Computed values

r²SCAN gives an O atom (bonded to 2 In, 1 Ga and 1 Zn; 3.51 Å from the defect) at interstitial H (charge -1; as a hydroxyl; nearest metals In at 2.3 Å, Zn at 2.4 Å, In at 2.6 Å, In at 2.7 Å and In at 3.4 Å) in a-In–Ga–Zn–O with cation ratio In:Ga:Zn = 4:1:1 (remark: not checked against measurements; a learned potential made the glass; it may ionize in a larger cell; metals trap two of the electrons, and in HSE06 such forms are almost never as stable as charge +1; includes a lasting rearrangement of the glass; without the cell's charged background, about 0.2 eV higher per unit of positive charge; with the core hole its sign may differ) an O 1s binding energy shift in the initial-state approximation, relative to the O mean in the pristine film of 0.06 eV and a change in the atom's initial-state O 1s binding energy on introducing the defect of -0.30 eV.
r²SCAN predicts that an O atom (bonded to 2 In and 2 Zn; 3.36 Å from the defect) at interstitial H (charge -1; as H on metal; nearest metals Zn at 1.7 Å, In at 2.0 Å, Zn at 2.4 Å, Ga at 3.2 Å and In at 3.2 Å) in a-In–Ga–Zn–O with cation ratio In:Ga:Zn = 4:2:3 (remark: not checked against measurements; a learned potential made the glass; usually not the lowest form at this charge; without the cell's charged background, about 0.2 eV higher per unit of positive charge; with the core hole its sign may differ) has an O 1s binding energy shift in the initial-state approximation, relative to the O mean in the pristine film of 0.26 eV and a change in the atom's initial-state O 1s binding energy on introducing the defect of 0.00 eV.
r²SCAN predicts that an O atom (bonded to 2 In, 1 Ga and 1 Zn; 2.42 Å from the defect) at interstitial H (charge +1; as a hydroxyl; nearest metals Zn at 2.3 Å, In at 2.5 Å, Zn at 2.6 Å, Ga at 2.6 Å and Zn at 2.8 Å) in amorphous InGaZnO4 (remark: not checked against measurements; a learned potential made the glass; without the cell's charged background, about 0.2 eV higher per unit of positive charge; with the core hole its sign may differ) has an O 1s binding energy shift in the initial-state approximation, relative to the O mean in the pristine film of 0.59 eV and a change in the atom's initial-state O 1s binding energy on introducing the defect of -0.18 eV.
r²SCAN predicts that an O atom (bonded to 1 In, 1 Ga and 1 Zn; 3.25 Å from the defect) at interstitial H (charge -1; as H on metal; nearest metals Ga at 1.6 Å, Zn at 2.0 Å, Ga at 2.6 Å, Ga at 2.9 Å and Ga at 3.0 Å) in a-In–Ga–Zn–O with cation ratio In:Ga:Zn = 1:3:2 (remark: not checked against measurements; a learned potential made the glass; usually not the lowest form at this charge; without the cell's charged background, about 0.2 eV higher per unit of positive charge; with the core hole its sign may differ) has an O 1s binding energy shift in the initial-state approximation, relative to the O mean in the pristine film of -0.24 eV and a change in the atom's initial-state O 1s binding energy on introducing the defect of -0.13 eV.
r²SCAN gives an O atom (bonded to 2 In and 1 Ga; 2.82 Å from the defect) at an O vacancy (charge +2; the missing O was bonded to 3 In and 1 Zn; nearest metals In at 2.4 Å, In at 2.5 Å, In at 2.6 Å, Zn at 2.8 Å and In at 3.5 Å) in amorphous In-Ga-Zn oxide (In:Ga:Zn = 3:1:2) (remark: not checked against measurements; a learned potential made the glass; without the cell's charged background, about 0.2 eV higher per unit of positive charge; with the core hole its sign may differ) an O 1s binding energy shift in the initial-state approximation, relative to the O mean in the pristine film of -0.32 eV and a change in the atom's initial-state O 1s binding energy on introducing the defect of 0.29 eV.
r²SCAN gives an O atom (bonded to 4 In; 3.81 Å from the defect) at an O vacancy holding one H (charge +1; as H on metal; the missing O was bonded to 3 In; nearest metals In at 2.1 Å, In at 2.3 Å, In at 3.1 Å, In at 3.7 Å and In at 3.9 Å) in amorphous form of In2O3 (remark: not checked against measurements; a learned potential made the glass; includes a lasting rearrangement of the glass; without the cell's charged background, about 0.2 eV higher per unit of positive charge; with the core hole its sign may differ) an O 1s binding energy shift in the initial-state approximation, relative to the O mean in the pristine film of 0.09 eV and a change in the atom's initial-state O 1s binding energy on introducing the defect of 0.06 eV.
r²SCAN gives an O atom (bonded to 1 Ga and 3 Zn; 3.69 Å from the defect) at interstitial H (charge +1; as a hydroxyl; nearest metals Zn at 2.5 Å, Zn at 2.5 Å, Zn at 2.7 Å, Zn at 2.9 Å and Zn at 3.2 Å) in a-Ga-Zn-O (cation ratio Ga:Zn = 1:2) (remark: not checked against measurements; a learned potential made the glass; includes a lasting rearrangement of the glass; without the cell's charged background, about 0.2 eV higher per unit of positive charge; with the core hole its sign may differ) an O 1s binding energy shift in the initial-state approximation, relative to the O mean in the pristine film of 0.35 eV and a change in the atom's initial-state O 1s binding energy on introducing the defect of 0.12 eV.
r²SCAN gives an O atom (bonded to 3 In and 1 Zn; 3.41 Å from the defect) at an O vacancy holding one H (charge -1; as H on metal; the missing O was bonded to 2 In and 1 Zn; nearest metals In at 1.6 Å, In at 1.8 Å, Zn at 2.3 Å, In at 3.2 Å and In at 3.3 Å) in a-In-Zn-O (cation ratio In:Zn = 1:1) (remark: not checked against measurements; a learned potential made the glass; the structure isn't a minimum in HSE06; it may ionize in a larger cell; metals trap two of the electrons, and in HSE06 such forms are almost never as stable as charge +1; without the cell's charged background, about 0.2 eV higher per unit of positive charge; with the core hole its sign may differ) an O 1s binding energy shift in the initial-state approximation, relative to the O mean in the pristine film of -0.06 eV and a change in the atom's initial-state O 1s binding energy on introducing the defect of -0.02 eV.
r²SCAN gives an O atom (bonded to 1 In, 1 Ga and 1 Zn; 3.60 Å from the defect) at an O vacancy (charge +2; the missing O was bonded to 2 Ga and 1 Zn; nearest metals Zn at 2.2 Å, Ga at 2.3 Å, Ga at 2.3 Å, Ga at 3.0 Å and Ga at 3.2 Å) in a-In–Ga–Zn–O with cation ratio In:Ga:Zn = 1:2:1 (remark: not checked against measurements; a learned potential made the glass; without the cell's charged background, about 0.2 eV higher per unit of positive charge; with the core hole its sign may differ) an O 1s binding energy shift in the initial-state approximation, relative to the O mean in the pristine film of -0.32 eV and a change in the atom's initial-state O 1s binding energy on introducing the defect of 0.17 eV.
r²SCAN predicts that an O atom (neighbours Ga at 1.80 Å (which has 4 O), Ga at 1.87 Å (4 O), Ga at 1.93 Å (4 O); 2.11 Å from the defect) at an O vacancy holding one H (charge -1; as H on metal; the missing O was bonded to 3 Ga; nearest metals Ga at 1.6 Å, Ga at 1.9 Å, Ga at 2.4 Å, Ga at 3.2 Å and Ga at 3.5 Å) in amorphous form of Ga2O3 (remark: not checked against measurements; a learned potential made the glass; metals trap two of the electrons, and in HSE06 such forms are almost never as stable as charge +1; without the cell's charged background, about 0.2 eV higher per unit of positive charge; with the core hole its sign may differ) has an O 1s binding energy shift in the initial-state approximation, relative to the O mean in the pristine film of 0.08 eV and a change in the atom's initial-state O 1s binding energy on introducing the defect of 0.71 eV.
r²SCAN gives an O atom (bonded to 2 In and 1 Ga; 2.74 Å from the defect) at an O vacancy (charge 0; the missing O was bonded to 2 Ga and 1 Zn; nearest metals Zn at 1.5 Å, Ga at 1.6 Å, Ga at 2.3 Å, Ga at 2.5 Å and Ga at 3.4 Å) in a-In–Ga–Zn–O with cation ratio In:Ga:Zn = 2:1:1 (remark: not checked against measurements; a learned potential made the glass; with the core hole its sign may differ) an O 1s binding energy shift in the initial-state approximation, relative to the O mean in the pristine film of -0.33 eV and a change in the atom's initial-state O 1s binding energy on introducing the defect of 0.31 eV.
r²SCAN predicts that an O atom (bonded to 2 In and 1 Ga; 2.93 Å from the defect) at an O vacancy holding one H (charge -1; as H on metal; the missing O was bonded to 2 In and 2 Ga; nearest metals Ga at 2.0 Å, In at 2.2 Å, In at 2.4 Å, Ga at 2.5 Å and Ga at 3.3 Å) in a-In-Ga-O (cation ratio In:Ga = 3:1) (remark: not checked against measurements; a learned potential made the glass; it may ionize in a larger cell; metals trap two of the electrons, and in HSE06 such forms are almost never as stable as charge +1; includes a lasting rearrangement of the glass; without the cell's charged background, about 0.2 eV higher per unit of positive charge; with the core hole its sign may differ) has an O 1s binding energy shift in the initial-state approximation, relative to the O mean in the pristine film of -0.11 eV and a change in the atom's initial-state O 1s binding energy on introducing the defect of 0.06 eV.